Cs8K4LiAg5BiTa5Te24 (F222) / r2SCAN+rVV10 / computed least direct gap 0.70 eV
AcTiO3 (Pm-3m) / r²SCAN / energy of formation -3.52 eV per atom
ZrTaVCo3Sn2Bi (Cm) / r²SCAN / volume 17.7 Å³ per atom
HfWC (P3m1) / r²SCAN / density 14.81 g/cm³ / cohesive energy 7.76 eV/atom / states at Fermi level 0.204 per eV per atom
Zn3WO6 (R-3), (11-20) surface / HSE06, as a correction to r2SCAN+rVV10 (remark: about 0.8 eV more on a face of like energy) / ionisation energy by HSE06 7.05 eV / electron affinity by HSE06 at the most stable face 3.14 eV
Ba₃Sr₃Be₂O₈ (P1, triclinic) / an optimally tuned hybrid with spin-orbit coupling / computed band gap 5.21 eV
orthorhombic potassium thiocyanate, (102) facet / r²SCAN / surface energy 0.17 J/m²
barium platinate (P6₃cm, hexagonal) / r²SCAN / density 8.15 g/cm³ / energy above competing phases -73 meV/atom / cohesive energy 4.99 eV/atom
Ru₂O₅ (C2/c, monoclinic), (201̄) facet / r²SCAN / work function 6.49 eV
sodium tetrasilicate (Ccc2, orthorhombic) / r2SCAN+rVV10 / net moment 0.00 μB per atom
β-MoSi2 (P6222) / HSE / computed least direct gap 1.11 eV / computed band gap with spin-orbit coupling 0.53 eV
CsIn₉As₈Te₂ (I4̄m2, tetragonal) / HSE / computed band gap 0.48 eV
Ba₄IrO₆ (R3̄c, rhombohedral) / HSE / computed least direct gap 1.53 eV
Cu₁₆Be₇SnGe₈Te₃₂ (P4̄, tetragonal) / HSEsol / computed band gap 0.00 eV
TlFe(CO₃)(SeO₃) (P31c, trigonal) / r2SCAN+U+rVV10 / computed least direct gap 2.23 eV
La₂O₂(SeO₄) (C2/c, monoclinic) / HSE06, of the electrons alone, at long wavelengths / birefringence 0.055 / refractive index 1.897
CoGa7Sb8 (F-43m) / r2SCAN+rVV10 / density 5.65 g/cm³ / energy above competing phases 92 meV/atom / cohesive energy 3.14 eV/atom / states at Fermi level 0.13 per eV per atom
TcSn₁₅Ge₃₂Si₁₆ (P4̄, tetragonal) / r²SCAN / shear modulus 47 GPa / Young's modulus 114 GPa
AgSnBr₃ (R3c, rhombohedral) / HSE / complexity factor of the holes in HSE06 1.1 / hole mass in HSE06, in the lightest direction 1.09 mₑ / hole mass in HSE06, in the heaviest direction 1.22 mₑ / least vertical distance from the holes' band to the next, near its edge, in HSE06 0.27 eV / assured complexity factor of the holes in HSE06 1.1 / assured density-of-states mass of the holes in HSE06 1.24 mₑ
KPaHf₂N₄ (R3m, rhombohedral) / r²SCAN / density 9.94 g/cm³ / energy above competing phases 109 meV/atom / cohesive energy 6.48 eV/atom / states at Fermi level 0.16 per eV per atom
Rb₈Hg₂Al₅VTe₁₆ (P4̄2m, tetragonal) / r2SCAN+rVV10 / density 5.04 g/cm³ / energy above competing phases 44 meV/atom / cohesive energy 3.08 eV/atom
MnFe₆Co₄Al (P4/nmm, tetragonal) / r²SCAN / density 7.85 g/cm³ / energy above competing phases 17 meV/atom / cohesive energy 4.69 eV/atom / states at Fermi level 0.40 per eV per atom
Y3BiO3 (C2/m), elements: metals / r²SCAN / energy of the cheapest swap of two unlike atoms 5.80 eV
Re₃CoSi₄ (R3, rhombohedral), (0001) facet, ISPIN = 1 / r²SCAN / surface energy 2.25 J/m²